{"formula": "Nb2WTiC4", "sg": "Cm", "xc": "PET-OMat-S (machine-learned potential)", "remark": "without LO-TO splitting", "highest optical phonon frequency at Γ [cm⁻¹]": 607}